First-principles data

harmonic transition-state theory on r2SCAN+rVV10//rev-vdW-DF2 predicts that the reaction Rh(C2H4)2(acac)* → Rh(CH3C(O)CHC(CH2)O)(C2H4)2* + H* on Rh(211) precovered with 1.7 acac per nm² (1.78 nm² cell, acac: acetylacetonate) (remark: the same calculation in rev-vdW-DF2 missed its lab check on clean surfaces' barriers; any barrier to entering the layer is left out; the slab's lower magnetic state isn't used; may be too fast, as any rise to the separated fragments isn't counted) has a log10 of the reaction probability per collision from the gas (300 °C, if the layer doesn't block it) of 0.0. harmonic transition-state theory on r2SCAN+rVV10//rev-vdW-DF2 gives surface decomposition of MoO2(acac)2* to MoO(acac)2* + O* on Mo(110) bearing 4.6 H adatoms per nm² (1.75 nm² cell, acac: acetylacetonate) (remark: the same calculation in rev-vdW-DF2 missed its lab check on clean surfaces' barriers; may be too fast, as any rise to the separated fragments isn't counted) a log10 of the reaction probability per collision from the gas (300 °C, if the layer doesn't block it) of 0.0. harmonic transition-state theory on r2SCAN+rVV10//rev-vdW-DF2 gives the decomposition of surface-bound HCOOH to surface-bound HCOO and H on Ru(10-15) with 5.9 coadsorbed C2H5 per nm² (periodic surface cell of 1.35 square nanometres) (remark: the same calculation in rev-vdW-DF2 missed its lab check on clean surfaces' barriers; the layer has a lower arrangement that the search missed; the layer rearranges into a higher form than its reference, and a lower one may exist; the search may have missed a lower arrangement of the layer; any barrier to entering the layer is left out) a log10 of the reaction probability per collision from the gas (300 °C, if the layer doesn't block it) of 0.0. harmonic transition-state theory on rev-vdW-DF2 gives Ir(acac)(CO)2* → Ir(CO)2* + acac* on Ir(211) with 7.7 CO nm⁻² preadsorbed (1.82 nm² cell, acac: acetylacetonate) (remark: this method missed its lab check on clean surfaces' barriers; may be too fast, as any rise to the separated fragments isn't counted) a log10 of the reaction probability per collision from the gas (300 °C, if the layer doesn't block it) of 0.0.